| Formula | Space group | System | Functional | Remark | Result |
|---|---|---|---|---|---|
| Ga_Al substitutional defect near the Al<sub>2</sub>O<sub>3</sub>/Al<sub>0.25</sub>Ga<sub>0.75</sub>N(0001) interface | - | 0.9 Å into the amorphous Al2O3 from interface 2, the N face, (000-1), of Al0.25Ga0.75N against Al2O3, at a site bonded to 1 N + 3 O, Fermi level at the VBM of Al0.25Ga0.75N, against α-Ga and fcc Al | HSE06 hybrid DFT | one site in one model; a hybrid's energy for a metal is a doubtful reference; not checked against measurements | ΔE<sub>f</sub>, charge state +1 2.95 eV; ΔE<sub>f</sub>, charge state 0 2.54 eV |
| vacant O site near the boundary between non-crystalline La<sub>2</sub>O<sub>3</sub> and non-crystalline HfO<sub>2</sub> | - | at a depth of 1.3 Å in amorphous HfO<sub>2</sub> from interface 1, with 3 Hf and 1 La nearest neighbors | HSE06 hybrid DFT | one site in one model | total spin magnetisation in charge state -1 1 Bohr magnetons; shortest Hf-La distance across the vacancy in charge state -1 3.37 Å; highest Hirshfeld atomic spin density, on Hf, q = -1 0.44 Bohr magnetons |
| diamond cubic Si | Fd-3m | In on Si's site next to interstitial Fe, net spin 4 μB at charge +1 and 3 μB at charge 0 | HSE06 hybrid DFT | such values missed their lab check | E<sub>rel</sub> (q = +1, from the q = 0 geometry) 0.08 eV; S (q = +1, from the q = 0 geometry) 3.7; 1D effective phonon energy ħΩ, charge +1, +1/0 CCD 21 meV; E<sub>rel</sub> (q = 0, from the q = +1 geometry) 0.08 eV; S (q = 0, from the q = +1 geometry) 3.6; 1D effective phonon energy ħΩ, charge 0, +1/0 CCD 21 meV |
| Ta<sub>2</sub>C (tantalum carbide) | P-3m1 | Pt solute, Δμ<sub>i</sub> ≤ 0 and vacancy E<sub>f</sub> ≥ 0 as the only bounds on the rich limits, no limits from other compounds | r2SCAN meta-GGA | this method missed its lab check; this route is in doubt | equilibrium activation energy for diffusion by the Ta vacancy mechanism, relative to its most stable site (Ta-rich limit) 7.53 eV; activation energy for Ta-vacancy-mediated diffusion at equilibrium under C-rich conditions, referenced to the most stable site 6.44 eV |
| C-type Y<sub>2</sub>O<sub>3</sub> | - | defect pair of a substitutional Al impurity at the Y site and a substitutional Hf impurity at the Y site, most stable configuration of each charge state | HSE06 hybrid DFT | the supercell may bias an open shell's anisotropy; unreliable, as a carrier is only weakly bound; not checked against measurements | CTL (+1/0) referenced to the valence band edge, cell volume changed hydrostatically by -1.5% 5.089 eV; CTL (+1/0) referenced to the valence band edge, cell volume changed hydrostatically by +1.5% 5.018 eV; charge transition level ε(+1/0) relative to the VBM at -2% biaxial strain in the (001) plane, most favorable defect orientation 5.086 eV; charge transition level ε(+1/0) relative to the VBM at +2% biaxial strain in the (001) plane, most favorable defect orientation 4.988 eV; (+1/0) charge transition level above the VBM at -1% strain under uniaxial stress along [110], most favorable defect orientation 5.059 eV; (+1/0) charge transition level above the VBM at +1% strain under uniaxial stress along [110], most favorable defect orientation 5.047 eV |
| zinc-blende BN | - | H interstitial, spin magnetic moments of 0 and 1 μB in charge states +1 and 0, respectively | HISS | - | mass-weighted displacement ΔQ between charge states +1 and 0 0.90 amu^½ Å; largest atom displacement on changing charge state, +1/0 0.47 Å |
| amorphous In<sub>2</sub>O<sub>3</sub> (a-In<sub>2</sub>O<sub>3</sub>) | - | 72 In atoms, sample 5, generated by quenching, no defect introduced | LAK on r2SCAN geometries | such values missed their lab check, which had only other elements; a learned potential made the glass | avg. ¹¹⁵In QCC magnitude (C_Q, all sites) 193 MHz; site-averaged magnitude of the ¹¹⁵In NMR quadrupolar coupling C_Q (24 sites with 5 O in the first coordination shell) 202 MHz; site-averaged magnitude of the ¹¹⁵In NMR quadrupolar coupling C_Q (46 sites with 6 O in the first coordination shell) 185 MHz |
| gaseous HfMe2 | - | name: dimethylhafnium | binary-encounter-Bethe (BEB) theory on G0W0 levels//ωB97X-D3(BJ) | not checked against measurements; the spin-orbit correction may lower a closed shell slightly too much | k<sub>iz</sub> (Maxwellian, T<sub>e</sub> = 2 eV) 2e-15 m³/s; k<sub>iz</sub> (Maxwellian, T<sub>e</sub> = 3 eV) 9e-15 m³/s; k<sub>iz</sub> (Maxwellian, T<sub>e</sub> = 5 eV) 3.6e-14 m³/s; k<sub>iz</sub> (Maxwellian, T<sub>e</sub> = 10 eV) 1.3e-13 m³/s |
| wurtzite GaN | P63mc | Mg on Ga's site next to Zn on Ga's site, charge 0, spin 1, about Cs symmetry, nucleus: Ga with 4 N at 1.93 to 1.95 Å, 3.76 Å from the atom with the most spin, mean of 2 alike | HSE06 hybrid DFT | probably depends on the cell's size; the isotropic part lacks core polarization | ⁶⁹Ga isotropic hyperfine coupling -28.6 MHz; axial hyperfine coupling constant b of ⁶⁹Ga (with A∥ = a + 2b) 0.91 MHz |
| single Zn adatom at a close-packed step on vicinal Mo(110) | - | - | transition-state theory on RPBE with r2SCAN+rVV10's prefactor | the same calculation in r2SCAN+rVV10 missed its lab check on barriers | rate constant k(25 °C) per path for descent of the step by hopping 5.6e+06 s⁻¹; rate constant k(100 °C) per path for descent of the step by hopping 7.7e+07 s⁻¹; rate constant k(250 °C) per path for descent of the step by hopping 1.5e+09 s⁻¹; rate constant k(400 °C) per path for descent of the step by hopping 8.2e+09 s⁻¹ |
| clean platinum (111) surface | - | ordered monolayer of the phosphonic acid C4H11O3P (R-PO(OH)2 → RPO3* + H2, R = butyl), 1-molecule cell, 5 molecules/nm² | rev-vdW-DF2 | this kind of calculation missed its lab check | d<sub>SAM</sub> (top uncoated-surface atom to top adsorbate atom, excl. H) 7.2 Å |
| RhSi (rhodium silicide) | Pnma | vacancy-mediated migration of Cd, substitutional on the Si site, paired with a Si vacancy, b < a < c setting | optB86b-vdW on r2SCAN geometries | not checked against measurements | E<sub>b</sub>(solute–vacancy), with E<sub>b</sub> > 0 for attraction 0.42 eV |
| TiSi (titanium silicide) | Pnma | Ge solute, Δμ<sub>i</sub> ≤ 0 and vacancy E<sub>f</sub> ≥ 0 as the only bounds on the rich limits, no limits from other compounds | r2SCAN meta-GGA | this method missed its lab check | activation energy for Si-vacancy-mediated diffusion at equilibrium under Ti-rich conditions, referenced to the most stable site 4.17 eV; equilibrium activation energy for diffusion by the Si vacancy mechanism, relative to its most stable site (Si-rich limit) 5.78 eV |
| β-Si<sub>3</sub>N<sub>4</sub>(0001) surface with 6.0 NH<sub>2</sub>/nm² and 6.0 NH/nm² | - | reaction N-H* + MnCp2 → N-Mn(C5H5)* + CpH (first ligand exchange), lateral cell area of 1.50 nm² | transition-state theory on HSE06-D3(BJ)//r2SCAN+rVV10 | r2SCAN+rVV10 missed its lab check on barriers | log10 k<sub>ads</sub>→TS (k in s⁻¹) at 100 °C -3.6; log10 k<sub>ads</sub>→TS (k in s⁻¹) at 200 °C -0.1; log10 k<sub>ads</sub>→TS (k in s⁻¹) at 300 °C 2.1; log10 k<sub>ads</sub>→TS (k in s⁻¹) at 400 °C 3.7 |
| gaseous GaCl3(C2H4) | - | name: trichloro(ethylene)gallium | binary-encounter-Bethe (BEB) theory on Hartree-Fock orbitals with an ωB97M-V threshold | this method missed its lab check | σ<sub>max</sub> (total electron-impact ionization) 16.3 Å² |
| a-Si:H with 10 at.% H (H<sub>12</sub>Si<sub>108</sub> model) | - | reaction Si-H + HCl → Si-Cl + H2 of one molecule with one Si-H bond, one 1.49 Å site chosen for a low transition-state energy, attacked Si having nearest neighbours H (1.49 Å) and Si (2.34, 2.36, 2.37 Å), leaving H having 1 Si | r2SCAN on r2SCAN+rVV10 geometries | barely checked against measurements; a learned potential made the glass; other bonds change too; probably about 0.2 eV too low, to judge by coupled cluster on molecules; the highest of 3 saddles; a higher saddle may lie on the way | E<sub>a</sub> (from the molecule's lowest state next to the bond) 1.22 eV |